crystal, symmetry, functional, colour CIELAB (L*), colour CIELAB (a*), colour CIELAB (b*), colour CIELAB (C*)
LaRh6Ge3Si, P-6m2, DFT (r2SCAN), 77, 3, 1, 3
SrLa2Ag3, P4/mmm, DFT (r2SCAN), 75, 0.00, 9, 9
mertieite-II (Pd8Sb3), -, DFT (r2SCAN), 80, -1, 8, 8
Hf2TiRh, P4/mmm, DFT (r2SCAN), 80, 0.00, 10, 10